{"compound": "a-InGaZnO4 at a low density of 5.24 g/cm³", "system": "O atom (bonded to 1 In and 2 Ga; 3.92 Å from the defect) at interstitial H (charge +1; as a hydroxyl; nearest metals Ga at 2.4 Å, Ga at 2.5 Å, Zn at 2.9 Å, Zn at 3.1 Å and Ga at 3.2 Å)", "method": "LAK on r²SCAN geometries", "remark": "such values missed their lab check; a learned potential made the glass", "electric quadrupole coupling constant C_Q of the O-17 nucleus [MHz]": 4.35}
{"compound": "adsorbate-free Cu2O(111)", "system": "ordered monolayer of the alcohol C8H18O (R-OH → RO* + H*, R = octyl, H* on a surface anion), Γ = 3.23 molecules nm⁻², 1/cell", "method": "rev-vdW-DF2", "remark": "this kind of calculation missed its lab check; a non-stoichiometric surface may be more stable; protons moved, so the layer isn't quite the equation's product; includes a rearrangement of the surface", "monolayer height, measured from the uncoated surface's highest atom to the molecules' highest atom with H omitted [angstrom]": 7.0}
{"compound": "amorphous SiO2 surface with 4.1 OH nm⁻²", "system": "etch step (*O)3Si(OH) + HF(g) + NH3(g) → (*O)2SiF(OH) + *OH + NH3(g) (HF breaking the Si-O back bond, with NH3 as the proton's relay), site with one Si atom initially bonded to four O atoms (1.60, 1.63, 1.64, 1.64 Å), 1.45 nm² surface cell", "method": "ωB97M-V//r²SCAN+rVV10", "remark": "not checked against measurements; one patch of a glass that a learned potential made; one site of one small amorphous model; the surface is metastable, as it has a lower form", "E_coads of both molecules before reaction (negative if bound) [eV]": -1.63, "energy of reaction between the separated reactants and the separated products [eV]": -0.85, "energy of reaction at the most favorable site found, from isolated reactants to desorbed products [eV]": -1.64, "E(adsorbed products) − E(separated reactants) [eV]": -1.50}
{"compound": "surface reaction HCOOH_ads → HCOO_ads + H_ads on Mo(110) with 10.7 × 10¹⁴ cm⁻² of preadsorbed F", "system": "slab area 1.12 × 10⁻¹⁴ cm² per cell", "method": "optB88-vdW//rev-vdW-DF2", "remark": "the same calculation in rev-vdW-DF2 missed its lab check on clean surfaces' barriers; the layer rearranges into a higher form than its reference, and a lower one may exist; the layer has a lower arrangement that the search missed; the barrier may be too high, as the path starts above the reactants' lowest state", "intrinsic activation energy of the surface step, from the adsorbed reactant [eV]": 0.78, "Ea of the reverse step, with the products adsorbed apart as the reference [eV]": 1.78}
{"compound": "amorphous phase of In-Ga-Zn-O with 3:1:1 cation stoichiometry", "system": "Zn atom (bonded to 4 O; to 5 O without the defect; 2.43 Å from the defect) at an O vacancy (charge 0; the missing O was bonded to 1 In and 3 Zn; nearest metals In at 1.2 Å, Zn at 2.0 Å, Zn at 2.4 Å, Zn at 2.8 Å and Zn at 3.3 Å)", "method": "LAK on r²SCAN geometries", "remark": "such values missed their lab check; a learned potential made the glass", "C_Q(⁶⁷Zn) [MHz]": 25.0}
{"compound": "clean (0001) surface of ruthenium", "system": "reaction Ru(EtCp)(NC4H4) → Ru(EtCp)* + NC4H4* (Ru(EtCp)(NC4H4) = (ethylcyclopentadienyl)(pyrrolyl)ruthenium) at a full inhibitor layer of bis(dimethylamino)dimethylsilane (bound by SiMe2(NMe2)2 → SiC6H17N2* + ½ H2; 1.9 per nm²), less one molecule per cell,, 1.57 nm² of surface per supercell", "method": "r²SCAN+rVV10", "remark": "an unconfirmed saddle", "transition-state Bader charge of the reacting N atom [e]": -1.21}
{"compound": "amorphous HfO2 with an unpassivated surface", "system": "etch step *HfF3 + HF(g) → *HfF3-F + H (on 1 O) (HF splitting its H-F bond; once the site has reacted with 3 HF), periodic surface cell, 1.19 nm² in area", "method": "ωB97M-V//r²SCAN+rVV10", "remark": "not checked against measurements; one patch of a glass that a learned potential made; other bonds change too; the product isn't quite the equation's", "energy change from the separated reactants to the product [eV]": -0.54}
{"compound": "amorphous Si3N4 with 4.3×10¹⁴ cm⁻² NH2 and 4.3×10¹⁴ cm⁻² NH", "system": "reaction N-H* + SiMe3Cl → N-SiMe3* + HCl (SiMe3Cl = chlorotrimethylsilane), 10 Pa gas pressure, 1.16 nm² cell", "method": "transition-state theory on rev-vdW-DF2//r²SCAN+rVV10", "remark": "this method missed its lab check on sticking probabilities; its edge-sharing tetrahedra may be unusually reactive; one patch of a glass that a learned potential made; the adsorbed by-product has given its proton to another atom; the slab has a lower form", "log10 of the reverse rate constant in s⁻¹ at 250 °C": 1.8}
{"compound": "amorphous In-Ga-Zn oxide (In:Ga:Zn = 3:1:2)", "system": "O atom (bonded to 1 Ga and 3 Zn at 1.91 to 2.02 Å), defect-free, quenched sample 1", "method": "r2SCAN", "remark": "such values missed their lab check; a learned potential made the glass", "electric quadrupole coupling constant C_Q of the O-17 nucleus [MHz]": -1.96, "electric-field-gradient (EFG) asymmetry η": 0.64}
{"compound": "formation of [PdCl3(OH)]²⁻(aq) and H⁺(aq) from [PdCl3(H2O)]⁻(aq)", "method": "r²SCAN-D4/SMD//B3LYP-D4 with no outer waters and a literature proton hydration energy", "remark": "the same calculation in ωB97M-V/SMD missed its lab check; the method's mean absolute error on like measurements is 4.0 log units", "pK_a at 25 °C": 10.7}
{"compound": "hydroxylated α-Al2O3(0001) termination with 15.3 μ-OH/nm²", "system": "Cl atom (in Cl3Hf; bonded to Hf; accepting an H bond from O; Cl-Hf 2.44 Å) of the adsorbed product of the step O-H* + HfCl4 → O-HfCl3* + HCl, θ = 0.73 nm⁻²", "method": "HSE06 ΔSCF on r²SCAN+rVV10 geometries", "remark": "not checked against measurements; the product may have lower forms", "Cl 2p3/2 core-electron binding energy shift (ΔCEBE) relative to Cl bound to Hf in an isolated HfCl4 molecule [eV]": -3.72}
{"compound": "second transition state in the aqueous cleavage of the Si-H bond of SiH2(GeH3)-H (a cluster model of SiGe) by HF", "system": "3 further explicit waters, etchant at 1 mol/L, associative path; at this point: Si-H breaks and H transfer", "method": "B3LYP-D4/C-PCM", "d(Si–H) for the bond to the leaving group [angstrom]": 1.746, "absolute value of the imaginary frequency [cm-1]": 992}
{"compound": "B1 magnesium monoxide", "system": "As_Mg defect, q = +1, defect density 1×10²⁰ cm⁻³, RTA at 300 K, without phonon-carrier scattering", "method": "PBEsol (partly with r²SCAN force constants) + T-matrix and Boltzmann transport", "remark": "the same calculation in r2SCAN missed its lab check on dopants that give free carriers; the defect's scattering is probably a little low", "frequency below which phonons contribute 50% of κL [THz]": 6.2, "phonon mean free path at 50% cumulative thermal conductivity [nm]": 29}